Computed values

| Formula | Symmetry | System | Theory | Core-centre distance of the minimum-energy site [Å] |
|---|---|---|---|---|
| cubic iridium | Fm-3m | interstitial Cl at the 1/2⟨110⟩ 60° dislocation, Burgers vector b = 1/2⟨110⟩, ξ = ⟨110⟩, glide on (111), linear defect density of 1 per 8.1 Å | DFT-PBEsol | 2.0 |